First-principles data

otherwise H-terminated Ge(110), band of the rock of SiH2 bonded to C and Ge (mixed with the rock of CH3 bonded to Si; one mode per cell) at the reacting site after the step SiH3CH3(g) → SiH2CH3* + H* (at two bonded surface atoms (bare Ge and bare Ge)), supercell cross-section 1.4 nm²
functional: PBEsol
remark: not checked against measurements; the product may have lower forms
infrared intensity I⊥ (per cell, field perpendicular to the surface plane): 0.1 km/mol

glassy SiO2, one Ar atom
functional: transition-state theory on PBE0-D3(BJ) on r2SCAN+rVV10 geometries
remark: not checked against measurements; a learned potential made the glass; uncertain by an order of magnitude or more
log10 permeability in mol/(m s Pa) at 25 °C (dilute-gas limit, median of 5 cells): -34.8
log10 permeability in mol/(m s Pa) at 200 °C (dilute-gas limit, median of 5 cells): -27.1
log10 permeability in mol/(m s Pa) at 400 °C (dilute-gas limit, median of 5 cells): -23.2
log10 permeability in mol/(m s Pa) at 900 °C (dilute-gas limit, median of 5 cells): -19.3

isolated system of one neutral palladium atom and one neutral barium atom, spin-polarized (unrestricted), lowest state found
functional: scalar-relativistic r2SCAN
remark: spin-contaminated, so the true ground state's may differ
net number of unpaired electrons at 0.6 Å: 2

the gas-phase dissociative electron attachment e⁻ + GaMe2(OEt) → GaMe(OEt) + CH3⁻
functional: B2GP-PLYP-D3(BJ)//ωB97X-D3(BJ)
remark: not checked against measurements
thermochemical threshold Eth(0 K): 3.19 eV

Cu (No. 225), substitutional-interstitial Mn-C pair (Mn on the Cu site), separated by 1.86 Å, 4 host atoms adjacent to both, 5 Cu around C, 108-site supercell
functional: r²SCAN
minimum C-Cu distance: 1.92 Å

a-InGaZnO (In:Ga:Zn = 10:1:1), O atom (bonded to 4 In; 1.81 Å from the defect) at an O vacancy holding one H (charge +1; as H on metal; the missing O was bonded to 4 In; nearest metals In at 2.1 Å, In at 2.2 Å, In at 2.3 Å, In at 2.6 Å and In at 3.5 Å)
functional: r²SCAN
remark: such values missed their lab check; a learned potential made the glass; the sign means little, as η is near 1
C_Q(¹⁷O): -2.49 MHz
EFG asymmetry parameter η: 0.93

reaction Hhfac* → hfac* + H* on Rh(211), Hhfac: hexafluoroacetylacetone (enol), hfac: hexafluoroacetylacetonate
functional: harmonic transition-state theory on optB88-vdW//rev-vdW-DF2
remark: the same calculation in rev-vdW-DF2 missed its lab check on barriers
log10 kf(200 °C) in s⁻¹: 5.5
log10 kf(300 °C) in s⁻¹: 6.9
log10 kf(400 °C) in s⁻¹: 7.9
300 °C reverse rate constant per site at unit coverages, log10(k/s⁻¹): 4.5
log10 of the reaction probability per incident gas molecule at 300 °C: 0.0

Zr adatom on the Si/Zr-terminated (001) surface of CrB-type ZrSi, ideal truncation of the bulk crystal
functional: RPBE + transition-state theory with r2SCAN vibrations
remark: the same calculation in r2SCAN missed its lab check on pure metals' adatoms; its lowest form is Zr on Si's site plus Si adatom; this ideal face wouldn't be stable in equilibrium
log10 of the single-defect diffusivity in the [100] direction in cm² s⁻¹ at 300 °C: -21.7
log10 of the surface mass-transport diffusivity δD (cm³/s) at 100 °C along [100], stoichiometric crystal: -60.4
log10 of the surface mass-transport diffusivity δD (cm³/s) at 300 °C along [100], stoichiometric crystal: -42.2
log10 of the surface mass-transport diffusivity δD (cm³/s) at 400 °C along [100], stoichiometric crystal: -37.1

AsCl2(OH)(aq) + H2O = AsCl2(OH)2⁻ + H⁺
functional: PBE0-D3(BJ)/SMD//B3LYP-D4 with no outer waters and a literature proton hydration energy
remark: the same calculation in ωB97M-V/SMD missed its lab check; the method's mean absolute error on like measurements is 4.1 log units
ionisation constant pKa at 25 °C: 3.2

loss of one I atom from adsorbed WI3 to the W(110) surface, leaving WI2* and I*
functional: harmonic transition-state theory on optB88-vdW//rev-vdW-DF2
remark: the same calculation in rev-vdW-DF2 missed its lab check on barriers; a bond is so stretched that an adsorbate may be little more than its pieces
log10 kf(200 °C) in s⁻¹: 9.9
log10 kf(300 °C) in s⁻¹: 10.3
log10 kf(400 °C) in s⁻¹: 10.6
300 °C reverse rate constant per site at unit coverages, log10(k/s⁻¹): 7.2

alpha-Ga2O3 (No. 167), Cl in an interstitial position
functional: r2SCAN with HSE06 band edges
remark: a lower state may be missing; the guest may have taken a host atom's site
no-phonon line energy for hole trapping by the defect in charge state -1: 2.71 eV
reorganisation energy λ for hole capture by a centre of charge -1: 1.24 eV
mean phonon energy ħω for hole capture at q = -1: 43 meV
lower bound on the electron–phonon coupling strength (Huang–Rhys S) for hole capture at defect charge -1: 28.8
classical hole capture barrier (q = -1): 0.44 eV
emission FWHM at 300 K for hole capture in charge state -1: 0.66 eV

wurtzite AlN with Ga on 8.33% of the cation sites, stress-free, one quasi-random Al44Ga4N48 cell, uniform polarization reversal through the layered hexagonal structure
functional: PBEsol
remark: not checked against measurements
barrier height for polarization switching: 224.4 meV per formula unit
energy difference between the reversed and initial states at fixed dopant positions: 0.0 meV per formula unit